Calculations on a (20-1)-oriented surface of Zr5N2 (C2/c, monoclinic) with RPBE (remark: on the Zr side of (20−1), next to Zr) yield an activation barrier E_a for H2O(ads) dissociation calculated with the RPBE functional of 0.28 eV, a RPBE energy of the H2O dissociation transition state relative to the gas-phase molecule and clean surface of -0.428 eV and a final-state energy E_FS for H2O dissociation (adjacent fragments, RPBE) of -3.35 eV. Calculations on a (31-2)-oriented surface of Sc4TiN5 (C2/m, monoclinic) with RPBE (remark: on (31−2), O next to Sc, H to N and Sc) yield an activation barrier E_a for H2O(ads) dissociation calculated with the RPBE functional of 0.10 eV and a RPBE energy of the H2O dissociation transition state relative to the gas-phase molecule and clean surface of -0.26 eV.